- Sn2GeSi4C3 (Cm): HSE12 (remark: doubtful: it includes the strain energy of another functional's geometry) Sn3Si4C3–Ge3Si4C3 mixing energy (Cm endmembers as reference) -2.222 meV atom⁻¹